CH2CH2CHC(ads) on Rh(211)
functional: rev-vdW-DF2
minimum bond length from adsorbed-species carbon to surface rhodium: 2.01 Å
longest carbon-carbon bond length in the adsorbate: 1.52 Å
longest intra-adsorbate C-H bond length: 1.11 Å